Simulation summary

compound  symmetry  functional  ΔHf [eV per atom]
Ga3Al2N4As  R3m  DFT-LDA  -0.9